ZnRh3Ca2 (R-3m, rhombohedral), Zn_Rh^× center, supercell size: 24 atoms; GGA-PBEsol; DOS within ~0.4 eV of E_F: 0.742 states/eV per atom
TiRhAl5 (P4/mmm), neutral Al vacancy (12-fold site), 28-atom cell; HSE; DOS within ~0.4 eV of E_F: 0.282 states/eV per atom
Ti2RhCo5 (I4/mmm), Al substituting for Co (next to 8 Co and 4 Ti), 1 in 20; r²SCAN; DOS within ~0.4 eV of E_F: 0.733 states/eV per atom; spin polarization near E_F: -78.83 %; maximum atom-resolved spin moment: 1.465 Bohr magnetons
V4Co3CaO12 (Im-3, cubic), Co_V^× center, supercell size: 40 atoms; GGA-PBEsol; DOS within ~0.4 eV of E_F: 0.798 states/eV per atom; spin polarization near E_F: -29.94 %; total spin magnetic moment of the cell: 13.24 Bohr magnetons; maximum atom-resolved spin moment: 1.234 Bohr magnetons
Mn4WTi (F-43m, cubic), H_i^× center, supercell size: 24 atoms; r2SCAN+SOC; DOS within ~0.4 eV of E_F: 1.242 states/eV per atom
Pd13Mo3 (Amm2, orthorhombic), Cu_Pd center (site 1 of 7), 1 of 26 replaced; GGA-PBEsol; DOS within ~0.4 eV of E_F: 0.885 states/eV per atom
Cu12PtCo (R-3, rhombohedral); HSE12s (remark: not the ground state); DOS within ~0.4 eV of E_F: 0.237 states/eV per atom; spin polarization near E_F: -2.65 %; maximum atom-resolved spin moment: 2.035 Bohr magnetons
Ta2Te3, V_Te^× center (site 3 of 3) in a sheet, supercell size: 30 atoms; GGA-PBEsol; DOS within ~0.4 eV of E_F: 0.430 states/eV per atom
1T-TiSe2, Re_Ti center, 25% Re doping; HSE; DOS within ~0.4 eV of E_F: 0.422 states/eV per atom
Sn4PtIrCa2 (Amm2, orthorhombic); WC; DOS within ~0.4 eV of E_F: 0.366 states/eV per atom
Sn3Pt12Sc (P4/mmm, tetragonal), V_Pt^× center (site 1 of 5), supercell size: 32 atoms; HSE; DOS within ~0.4 eV of E_F: 0.348 states/eV per atom
Ni4PtNb (F-43m, cubic); GGA-PBEsol; DOS within ~0.4 eV of E_F: 0.905 states/eV per atom
In2BPAs2 (Imm2, orthorhombic), P_i^× center, supercell size: 30 atoms; GGA-PBEsol; DOS within ~0.4 eV of E_F: 0.137 states/eV per atom
BaBi3 (Pm-3m), Sb substituting for Bi, 1 in 24; r²SCAN (remark: doubtful); DOS within ~0.4 eV of E_F: 0.541 states/eV per atom
W4TaS9Te (R3m, rhombohedral), V_S^× center (site 6 of 9), supercell size: 45 atoms; rVV10; DOS within ~0.4 eV of E_F: 0.139 states/eV per atom
Al5GaSrBa4 (P-6m2, hexagonal), V_Ba^× center (16-fold site), supercell size: 44 atoms; HISS; DOS within ~0.4 eV of E_F: 0.560 states/eV per atom
ZnPdSr6 (P-31c, trigonal), Ag_Pd center, 1 of 4 replaced; r²SCAN; DOS within ~0.4 eV of E_F: 0.915 states/eV per atom
Ru2CaBGe2 (P4/mmm, tetragonal), Ca_Ru^× center, supercell size: 24 atoms; BEEF-vdW; DOS within ~0.4 eV of E_F: 0.328 states/eV per atom
Al8NbHf3 (Cm, monoclinic), Si_Al center (site 2 of 4), 1 of 24 replaced; r2SCAN+SOC; DOS within ~0.4 eV of E_F: 0.418 states/eV per atom
Fe5Al2Si (Fmmm), Ga substituting for Si, 1 in 4; TM; DOS within ~0.4 eV of E_F: 0.649 states/eV per atom; total spin magnetic moment of the cell: 0.004 Bohr magnetons; maximum atom-resolved spin moment: 2.065 Bohr magnetons
WNbS3Se (Pm, monoclinic); optB88-vdW; DOS within ~0.4 eV of E_F: 0.463 states/eV per atom
Zn2Cu2Ca (I4/mmm, tetragonal), Ag_Zn center, 1 of 10 replaced; r²SCAN; DOS within ~0.4 eV of E_F: 0.414 states/eV per atom
NiHfGe (Pnma, orthorhombic); r2SCAN+rVV10; DOS within ~0.4 eV of E_F: 0.350 states/eV per atom
SnRe3S4Te4 (R3m, rhombohedral); r2SCAN+D3(BJ)-ATM; DOS within ~0.4 eV of E_F: 0.390 states/eV per atom